{"formula": "niobium monoboride", "sg": "P6_3/mmc, No. 194", "xc": "r2SCAN", "formation energy per atom [eV per atom]": -0.65}
{"formula": "1T-Lu2CCl2", "xc": "r2SCAN", "magnetization M [μ_B/atom]": 0.00}
{"formula": "MgMn2Fe3O8", "sg": "Cm, No. 8", "case": "transition: Curie", "xc": "r²SCAN+U fit to orders", "mean-field estimate of the Curie point from Jij fitted to spin-configuration energies [K]": 669, "Curie–Weiss temperature ΘCW from exchange parameters fitted to magnetic orderings [K]": -719}
{"formula": "LiFeCl3", "sg": "P63/mmc", "xc": "PBE", "maximum on-site magnetic moment [μB]": 3.26, "saturation magnetization [T]": 0.00, "energy gain of the FM state over the most stable alternative spin configuration [meV per magnetic atom]": -7}
{"formula": "VCoAs", "sg": "Pnma, No. 62", "xc": "PBE", "formation energy per atom [eV per atom]": -0.42}
{"formula": "Sc2Au2In", "sg": "P4/mbm, No. 127", "xc": "the RPA on formation and cohesion (on PBEsol's orbitals)", "cohesive energy in the random-phase approximation [eV per atom]": 3.98}
{"formula": "LaCr3O6", "sg": "R-3, No. 148", "xc": "r²SCAN+U", "volumetric mass density [g/cm^3]": 5.86}
{"formula": "Al2Si2O5F4", "sg": "Cm, No. 8", "xc": "r2SCAN", "formation energy per atom [eV per atom]": -3.36}